- ScGeSbTe$_4$ (space group P1), neutral Te monovacancy (VTe) (next to 2 Ge and 3 Sb), 28 atoms per supercell, pure elements as reference: DFT (PBEsol) E$_f$ 1.32 eV
- Sn$_5$CdTe$_3$Se$_3$ (space group P1): DFT (PBEsol) (remark: doubtful: the cell and its end members may not have kept one structure) alloy formation enthalpy from the C2/m parent compounds Sn$_5$CdSe$_6$ and Sn$_5$CdTe$_6$ 12.47 meV per atom
- intermetallic Ba$_2$Mg$_6$In (space group C2/m): HSE06 hybrid DFT (remark: doubtful: it includes the strain energy of another functional's geometry) E$_{form}$ -0.13 eV per atom
- iron titanium oxide FeTi$_2$O$_5$ (space group Cmcm), (001) facet, 20.0 Å slab: r²SCAN+rVV10 maximum atom-resolved spin moment 3.544 μB
- tungsten boride WB$_2$ (space group R$\bar{3}$m), (10$\bar{1}$1) facet, 12.3 Å slab: HISS+SOC (remark: doubtful: it includes the strain energy of another functional's geometry) surface energy per unit area 3.12 J/m2
- barium calcium silicide BaCaSi (space group Pnma), (010) facet, 10.0 Å slab: r²SCAN+D3(BJ)-ATM surface energy per unit area 0.79 J/m2
- palladium selenide Pd$_3$Se (space group Cmcm), (100) facet, 7.7 Å slab: HSE06 hybrid DFT theoretical E$_g$ 0.00 eV
- niobium ruthenium silicide NbRu$_3$Si$_2$ (space group P4/mmm), Nb-site W (WNb), sublattice concentration 1/4: r2SCAN meta-GGA lattice parameter along the a axis 2.897 angstrom, c-axis lattice parameter 9.544 angstrom, average distance from the impurity site to the 14 nearest atoms 2.886 angstrom, change in average atomic volume -0.673 %
- intermetallic La$_2$Pd$_4$ZnAl$_3$ (space group C222), La-site Y (YLa), sublattice concentration 1/8: DFT (PBEsol) DOS near E$_F$ (about ±0.4 eV) 0.710 states/eV per atom
- intermetallic Sc$_4$AgZnGa$_2$ (space group R$\bar{3}$m), neutral Sc monovacancy (VSc) (8-fold site), 32 atoms per supercell, pure elements as reference: DFT-LDA (remark: doubtful: it includes the strain energy of another functional's geometry) E$_f$ 2.44 eV
- ordered In$_{0.8}$Ga$_{0.2}$Te (space group Immm): PET-MAD-S 1.6 (machine-learned potential) E$_{form}$ -0.37 eV per atom
- intermetallic HfCuAl$_2$ (space group P4/mmm), Hf-site Zr (ZrHf), sublattice concentration 1/8: DFT (PBEsol) substitution energy E$_{sub}$ -0.25 eV
- TmMn2Ge2 (space group I4/mmm): MS-PBEl volume per atom 16.6 Å³ per atom
- SnMoTe4 (space group P-6m2), neutral Sn interstitial, 24-atom cell: r²SCAN+rVV10 DOS near E$_F$ (about ±0.4 eV) 0.337 states/eV per atom
- intermetallic Pt$_7$Ag$_2$ (space group P$\bar{3}$1m), (0001) facet, 6.9 Å slab: r2SCAN meta-GGA theoretical E$_g$ 0.00 eV
- GaAl$_3$BAs$_5$ (space group R3m), (11$\bar{2}$0) facet, 5.8 Å slab: HSEsol theoretical E$_g$ 0.43 eV
- indium gallium aluminum antimonide InGa$_3$Al$_3$Sb$_7$ (space group P1), neutral Al monovacancy (VAl) (site 3 of 3), 28 atoms per supercell, pure elements as reference: AM05 (remark: doubtful: it includes the strain energy of another functional's geometry) E$_f$ 2.13 eV
- intermetallic Ti$_2$RuNi$_2$Al$_5$ (space group P4/mmm), (101) facet, 8.6 Å slab: HSE06 hybrid DFT (remark: doubtful: it includes the strain energy of another functional's geometry) surface energy per unit area 2.41 J/m2
- LaNi2BiAs (space group P4/nmm), (100) surface, 8.8 Å film: DFT-LDA (remark: doubtful: it includes the strain energy of another functional's geometry) surface energy per unit area 1.07 J/m2
- BiAsS3 (space group Pnma), (001) surface, 13.0 Å film: HISS theoretical E$_g$ 1.82 eV
- intermetallic TiPdZn$_2$ (space group F$\bar{4}$3m), neutral Pd-on-Zn antisite defect (PdZn) (next to 4 Pd and 4 Zn), 32-atom supercell: WC DOS near E$_F$ (about ±0.4 eV) 0.564 states/eV per atom
- intermetallic Y$_2$Zn$_4$GaAl$_3$ (space group P$\bar{4}$m2), Ga-site Hg (HgGa), sublattice concentration 1/4: BLYP (remark: doubtful: it includes the strain energy of another functional's geometry) substitution energy E$_{sub}$ 0.02 eV
- Hf3SiO8 (space group P-43m), Sb substituting for Si, 1 in 4: DFT (PBEsol) total spin magnetic moment of the cell 1 μB, maximum atom-resolved spin moment 0.192 μB
- Cd$_3$STe$_2$ (space group P3m1), (11$\bar{2}$0) facet, 8.9 Å slab: DFT (PBEsol) CBM depth below vacuum 4.06 eV